DFT results

Ru(0001) with adsorbed CH₂NC(CH₃)NC
functional: r2SCAN+rVV10//rev-vdW-DF2
remark: the same calculation in rev-vdW-DF2 missed its lab check
formation energy (against CH4(g), NH3(g) and H2(g)): 4.52 eV

gaseous Al(NCO)3⁻, doublet, anion of: tris(isocyanato)aluminium
functional: ωB97X-D3(BJ)
Al-N distance (center to ligand): 1.846 Å
N-Al-N angle: 107 degrees

bare Cu(111) versus amorphous HfO2 with 6.7 OH per nm², initial uptake of tetrakis(tert-butoxo)hafnium after the inhibitor butanethiol (100 Pa; a full layer wherever it stays), precursor at 10 Pa
functional: transition-state theory on optB88-vdW//r2SCAN+rVV10 (no better than guessing on published processes)
remark: r2SCAN+rVV10 missed its lab check on sticking probabilities; first steps on ideal surfaces, not a film's selectivity; one patch of a glass that a learned potential made; the limits are for a further step that takes 1 s or no time; this approach missed its lab check on selectivity; uptake on Cu(111) is rough; uptake on HfO2 is rough
lower limit of log10 of the uptake rate on Cu(111) over that on HfO2 (150 °C): -45.3
lower limit of log10 of the uptake rate on Cu(111) over that on HfO2 (250 °C): -25.5
upper limit of log10 of the uptake rate on Cu(111) over that on HfO2 (150 °C): -9.7
upper limit of log10 of the uptake rate on Cu(111) over that on HfO2 (250 °C): -7.3

a-HfO₂ (6.7 OH/nm²), reaction Hf(NMe2)4 → HfC8H24N4(H)* (in which the surface's O-H bond parts, with what it took from the surface in brackets; Hf(NMe2)4 = tetrakis(dimethylamido)hafnium) at a full inhibitor layer of iodoethane (bound by EtI → C2H5* + I*; 1.7 per nm²), 1.19 nm² surface unit cell
functional: optB88-vdW//r2SCAN+rVV10
remark: not checked against measurements; from a constrained structure, not a true saddle; one patch of a glass that a learned potential made; other bonds change too
transition-state energy (relative to the separated reactants): -1.15 eV
shift of the transition-state energy by the inhibitor (inhibited less uninhibited surface, each at its best site): 1.12 eV

Y/Al co-doped CaTiO₃ perovskite (6 Y replacing Ca and 6 Al replacing Ti per 8 f.u.), one quasi-random cell, stress-free, space group Pm, pseudocubic axes a ≤ b ≤ c, single domain at 0 K and fixed strain
functional: LDA
remark: not checked against measurements; the perovskite cell's tilts and polarity may come from its cation order; r2SCAN+rVV10 overestimates undoped CaTiO3's permittivity
permittivity between fields of ±1 MV/cm (along a): 23.1
polarization induced by 1 MV/cm (along a): 1.96 μC/cm²
energy density stored at 1 MV/cm (along a): 0.98 J/cm³

bare (111)-oriented iridium surface, C atom (in C14H17Ru; bonded to 2 H and C, and to Ir of the surface) of the adsorbed product of the step Ru(EtCp)2 → C14H17Ru* + H* (Ru(EtCp)2 dissociates at a C-H bond of an ethyl's CH3), coverage = 0.98/nm2
functional: PBEsol ΔSCF on r2SCAN+rVV10 geometries
remark: its lab check passed, but had no case like this; the product may have lower forms
core-level C 1s binding energy (from the Fermi level, calibrated to one measured line): 283.26 eV

H-terminated Si(001)-(2×1) with nonrebonded SB steps, reaction AsH3(g) + H* → AsH2* + H2(g) (exchange with a surface group; the two bonds swap partners) at a surface Si atom at a step's edge, surface cell area 4.73 nm²
functional: ωB97M-V//r2SCAN+rVV10 with a CCSD(T) cluster correction
remark: not checked against measurements
adsorption energy before reaction (negative if bound): -0.27 eV
reaction energy (from the separated reactants to the separated products): -0.30 eV
reaction energy (from the separated reactants to the adsorbed products, before desorption): -0.34 eV
desorption energy of the gaseous product: 0.03 eV

non-crystalline InGaZnO₄, Ga atom (bonded to 6 O; 3.99 Å from the defect) at an O vacancy (charge 0; the missing O was bonded to 1 In, 1 Ga and 1 Zn; nearest metals In at 1.4 Å, Ga at 1.6 Å, Zn at 2.3 Å, Zn at 2.8 Å and Zn at 3.0 Å)
functional: LAK on r2SCAN geometries
remark: such values missed their lab check; a learned potential made the glass
quadrupole coupling C_Q of ⁷¹Ga: 11.0 MHz